Within rVV10, a neutral missing S atom (site 2 of 4) in trigonal Hf3NbS8 (P-3m1) (36-atom cell) is found to have a D(E) averaged from about 0.4 eV below to about 0.4 eV above E_F of 0.232 states/eV per atom.

Within PBEsol, Cl substituting for C (site 2 of 2) in Ti5C4N (R-3m) (1 in 16) is found to have a D(E) averaged from about 0.4 eV below to about 0.4 eV above E_F of 0.275 states/eV per atom.

Hf at the Ta position in tetragonal Mg3TaPd4 (P4/mmm) (1 in 4) was studied in r2SCAN, where its D(E) averaged from about 0.4 eV below to about 0.4 eV above E_F equals 0.418 states/eV per atom.

Within r²SCAN+SOC, tetragonal Sr2Cu6As5 (I4/mmm) is found to have a D(E) averaged from about 0.4 eV below to about 0.4 eV above E_F of 0.278 states/eV per atom.

monoclinic TaNbCr2Mo8 (C2/m) was studied in N12, where its D(E) averaged from about 0.4 eV below to about 0.4 eV above E_F equals 0.644 states/eV per atom.

A neutral C-on-N antisite defect in rhombohedral Zr4CuC2N (R-3m) (32-atom cell) was studied in HSE06, where its D(E) averaged from about 0.4 eV below to about 0.4 eV above E_F equals 0.368 states/eV per atom.

Within HSE06, a neutral missing Zn atom in tetragonal Y4Au3Zn (P4/mmm) (32-atom cell) is found to have a D(E) averaged from about 0.4 eV below to about 0.4 eV above E_F of 0.505 states/eV per atom.

Within r2SCAN, Sb substituting for Zr (6-fold site) in hexagonal ZrO (P-62m) (11.1% Sb) is found to have a D(E) averaged from about 0.4 eV below to about 0.4 eV above E_F of 0.180 states/eV per atom.

A neutral H interstitial in Mg8Rh2Au (P-1) (33-atom cell) was studied in r2SCAN, where its D(E) averaged from about 0.4 eV below to about 0.4 eV above E_F equals 0.321 states/eV per atom.

Within r²SCAN+SOC, Nb at the Ti position in orthorhombic TiNi2Cu (Pmmn) (1 in 8) is found to have a D(E) averaged from about 0.4 eV below to about 0.4 eV above E_F of 0.522 states/eV per atom.

Within LDA, cubic TiMo2Al (F-43m) is found to have a D(E) averaged from about 0.4 eV below to about 0.4 eV above E_F of 0.918 states/eV per atom.

Within HSE06, a neutral missing Ni atom (11-fold site) in monoclinic Ni5As2 (C2/c) (28-atom cell) is found to have a D(E) averaged from about 0.4 eV below to about 0.4 eV above E_F of 0.386 states/eV per atom.